Calculated properties

| Formula | Symmetry | System | Theory | net atomic charge of Mn from Bader analysis, lowest-energy state [e] | Mn magnetic moment in the lowest-energy configuration [Bohr magnetons] | Relaxation volume Ω_rel of the lowest-energy state [Å3] | Minimum Mn-C distance in the ground state [angstrom] | Minimum Mn-Nb distance in the ground state [angstrom] |
|---|---|---|---|---|---|---|---|---|
| NbC | Fm-3m | Mn migration by the interstitial mechanism | DFT (r2SCAN) | 0.60 | 1.48 | 16.8 | 1.92 | 2.32 |